{"formula": "tungsten titanium oxide WTiO4", "sg": "No. 109", "case": "(110)-oriented surface, 7.1 Å thick layer", "xc": "HSE", "remark": "doubtful: it includes the strain energy of another functional's geometry", "surface energy [J/m2]": 0.78}
{"formula": "TiCoPtGa", "sg": "I-4m2", "case": "(100) surface, 3.9 Å film", "xc": "HSE", "remark": "doubtful: it includes the strain energy of another functional's geometry", "surface energy [J/m2]": 2.21}
{"formula": "silver cadmium indium sulfide AgCdInS3", "sg": "No. 8", "case": "(010)-oriented surface, 4.1 Å thick layer", "xc": "PET-OMat-S (machine-learned potential)", "surface energy [J/m2]": 0.25}
{"formula": "Cr-Rh compound Cr8Rh", "sg": "No. 139", "case": "(101)-oriented surface, 8.1 Å thick layer", "xc": "HISS", "remark": "doubtful: it includes the strain energy of another functional's geometry", "surface energy [J/m2]": 3.37}
{"formula": "Au-Ag-Zn compound Au2AgZn4", "sg": "No. 166", "case": "(0001)-oriented surface, 6.9 Å thick layer", "xc": "HSE", "remark": "doubtful: it includes the strain energy of another functional's geometry", "surface energy [J/m2]": 0.94}
{"formula": "Mg-Au-Zn compound Mg3Au2Zn2", "sg": "No. 65", "case": "(100)-oriented surface, 10.1 Å thick layer", "xc": "HSE", "remark": "doubtful: it includes the strain energy of another functional's geometry", "surface energy [J/m2]": 1.01}
{"formula": "Zr2Ti3N5", "sg": "Immm", "case": "(010) surface, 8.8 Å film", "xc": "SG4", "remark": "doubtful: it includes the strain energy of another functional's geometry", "surface energy [J/m2]": 1.55}
{"formula": "MgScAu2", "sg": "Fm-3m", "case": "(110) surface, 14.0 Å film", "xc": "r2SCAN-L", "remark": "doubtful: it includes the strain energy of another functional's geometry", "surface energy [J/m2]": 1.05}